crystal; symmetry; functional; ΔEf [eV per atom]
CsTi6Mo3C6O6; P-62m, no. 189; r2SCAN; -1.74